We ran DFT-HSE06 on Ge substituting for Si (next to 5 Si, 4 V and 1 W) in TaV2W2Si10 (I4/mmm) (10% Ge) and found that its electronic DOS in a window of about ±0.4 eV centered on the Fermi energy is 0.218 states/eV per atom.